formula; system; theory; remark; result
AlN(0001), with NH2 on three in four of the top Al atoms and NH3 on the rest; Al atom (bonded to 3 Cl, and to 3 N of the surface) of intact adsorbed AlCl3, coverage 1.00 per nm²; PBEsol ΔSCF on r²SCAN+rVV10 geometries; "its lab check passed, but had no case like this; the slab has an unscreened polarization field; the slab's own field lowers the top's lines by roughly 0.55 eV against the substrate's"; core-level Al 2p3/2 binding-energy shift (relative to the substrate's own line) 0.11 eV
clean RuAl(110) slab; "surface Al atom (bonded to 6 Ru and 4 Al, and to W of the adsorbate; 0.1 Å below the adsorbate-free surface's top heavy atom) beside reacted W(CO)6 (split into C4O4W (on Al and Ru) and 2 × CO (on Ru)), adsorption density 1.00 nm⁻²"; RPBE ΔSCF on r²SCAN+rVV10 geometries; "its lab check passed, but had no case like this; other products may be lower"; core-level Al 2p3/2 binding-energy shift (relative to the substrate's own line) 0.19 eV
clean Ru(0001); Al atom (bonded to 2 C and Cl, and to 3 Ru of the surface) of intact adsorbed AlMe2Cl, adsorption density 0.99 nm⁻²; RPBE ΔSCF on r²SCAN+rVV10 geometries; "not checked against measurements; at best metastable, as a reacted form is lower"; core-level Al 2p3/2 binding-energy shift (relative to Al bonded to 2 C and Cl in gaseous AlMe2Cl, after adding the adsorbate-free surface's work function) -2.59 eV
clean (0001) face of Al2O3 in the alpha phase; "surface Al atom (bonded to 3 O, and to Cl of the adsorbate; 0.3 Å above the adsorbate-free surface's top heavy atom) beside intact adsorbed SiHCl3, adsorption density 0.73 nm⁻²"; HSE06 ΔSCF on r²SCAN+rVV10 geometries; "its lab check passed, but had no case like this; at best metastable, as a reacted form is lower; a bond of the surface opens"; core-level Al 2p3/2 binding-energy shift (relative to the substrate's own line) -0.10 eV
non-crystalline HfO2 carrying 6.7 OH per nm² of surface; "Al atom (in C4H10Al; bonded to 2 C, and to 2 O of the surface) of the adsorbed product of the step O-H* + AlEt3 → O-AlEt2* + C2H6, adsorption density 0.84 nm⁻²"; r²SCAN ΔSCF on r²SCAN+rVV10 geometries; "not checked against measurements; one small patch, and a learned potential made the glass; the product may have lower forms"; "core-level Al 2p3/2 binding-energy shift (relative to Al bonded to 3 C in gaseous AlEt3) -1.87 eV; initial-state part of the Al 2p3/2 shift (relative to Al bonded to 3 C in gaseous AlEt3) -0.88 eV; final-state (screening) part of the Al 2p3/2 shift (relative to Al bonded to 3 C in gaseous AlEt3) -0.99 eV"
hydroxylated wz-ZnO(0001) (5.6 μ-OH nm⁻²); "Al atom (in AlCl2; bonded to 2 Cl, and to 2 O of the surface) of the adsorbed product of the step O-H* + AlCl3 → O-AlCl2* + HCl, adsorption density 0.92 nm⁻²"; HSE06 ΔSCF on r²SCAN+rVV10 geometries; "not checked against measurements; the slab has an unscreened polarization field; the product may have lower forms"; core-level Al 2p3/2 binding-energy shift (relative to Al bonded to 3 Cl in gaseous AlCl3) -5.21 eV
a-Si3N4 with 4.3 NH2 sites and 4.3 NH sites per nm² of surface; Al atom (bonded to 2 C and Cl, and to N of the surface) of intact adsorbed AlMe2Cl, adsorption density 0.86 nm⁻²; PBEsol ΔSCF on r²SCAN+rVV10 geometries; "not checked against measurements; one small patch, and a learned potential made the glass; the surface is metastable, as it has a lower form"; core-level Al 2p3/2 binding-energy shift (relative to Al bonded to 2 C and Cl in gaseous AlMe2Cl) -3.46 eV
amorphous InGaZnO4 with 6.9 OH per nm²; "Al atom (in AlClHO; bonded to O and Cl, and to 2 O of the surface) of the adsorbed product of the step O-AlMeCl* + H2O → O-AlCl(OH)* + CH4 (earlier: AlMe2Cl monomer binds at O-H and loses Me as CH4), coverage 0.86 per nm²"; PBEsol ΔSCF on r²SCAN+rVV10 geometries; "not checked against measurements; one small patch, and a learned potential made the glass; the surface is metastable, as it has a lower form; the product may have lower forms"; core-level Al 2p3/2 binding-energy shift (relative to Al bonded to 2 C and Cl in gaseous AlMe2Cl) -1.36 eV
clean NiAl(110) slab; Al atom (bonded to 2 C, and to 2 Ni of the surface) of intact adsorbed AlHMe2, adsorption density 1.08 nm⁻²; PBEsol ΔSCF on r²SCAN+rVV10 geometries; "not checked against measurements; partly dissociated, with a bond stretched by over 18%"; core-level Al 2p3/2 binding-energy shift (relative to Al bonded to H and 2 C in gaseous AlHMe2, after adding the adsorbate-free surface's work function) -2.68 eV
clean Rh(111); "Al atom (in C4H10AlO; bonded to O and C, and to 2 Rh of the surface) of reacted AlMe2(OiPr) (split into C4H10AlO (on Rh) and CH3 (on Rh)), adsorption density 1.01 nm⁻²"; RPBE ΔSCF on r²SCAN+rVV10 geometries; "not checked against measurements; other products may be lower"; core-level Al 2p3/2 binding-energy shift (relative to Al bonded to O and 2 C in gaseous AlMe2(OiPr), after adding the adsorbate-free surface's work function) -1.97 eV
clean (010) face of orthorhombic NiSi (Pnma, shortest axis b); "Al atom (in CH3Al; bonded to C, and to Ni and 2 Si of the surface) of reacted AlHMe2 (split into CH4Al (on Ni and Si) and CH3 (on Si)), adsorption density 0.89 nm⁻²"; r²SCAN ΔSCF on r²SCAN+rVV10 geometries; "not checked against measurements; the thin slab distorts; the surface is metastable, as it has a lower form; other products may be lower"; "core-level Al 2p3/2 binding-energy shift (relative to Al bonded to H and 2 C in gaseous AlHMe2, after adding the adsorbate-free surface's work function) -2.61 eV; initial-state part of the Al 2p3/2 shift (relative to Al bonded to H and 2 C in gaseous AlHMe2, after adding the adsorbate-free surface's work function) 0.97 eV; final-state (screening) part of the Al 2p3/2 shift (relative to Al bonded to H and 2 C in gaseous AlHMe2, after adding the adsorbate-free surface's work function) -3.58 eV"
dried a-SiO2 with strained, exposed Si atoms and 1.4 free OH groups per nm²; "Al atom (in C2H6Al; bonded to 2 C, and to 2 O of the surface) of reacted AlMe3 (split into C2H6Al (on O) and CH3 (on Si)), adsorption density 0.69 nm⁻²"; HSE06 ΔSCF on r²SCAN+rVV10 geometries; "not checked against measurements; one small patch, and a learned potential made the glass; the surface is metastable, as it has a lower form; other products may be lower"; core-level Al 2p3/2 binding-energy shift (relative to Al bonded to 3 C in gaseous AlMe3) -0.28 eV
clean Cu(111); "Al atom (in C4H13AlN; bonded to 2 H and N, and to 3 Cu of the surface) of reacted AlH3(NEtMe2) (split into C4H13AlN (on Cu) and H (on Cu)), adsorption density 1.14 nm⁻²"; PBEsol ΔSCF on r²SCAN+rVV10 geometries; "not checked against measurements; other products may be lower"; core-level Al 2p3/2 binding-energy shift (relative to Al bonded to 3 H and N in gaseous AlH3(NEtMe2), after adding the adsorbate-free surface's work function) -0.47 eV
clean Mo(110); "Al atom (in CH3Al; bonded to C, and to 4 Mo of the surface) of reacted AlHMe2 (split into CH3Al (on Mo), H (on Mo) and CH3 (on Mo)), adsorption density 0.89 nm⁻²"; PBEsol ΔSCF on r²SCAN+rVV10 geometries; "not checked against measurements; other products may be lower"; core-level Al 2p3/2 binding-energy shift (relative to Al bonded to H and 2 C in gaseous AlHMe2, after adding the adsorbate-free surface's work function) -3.02 eV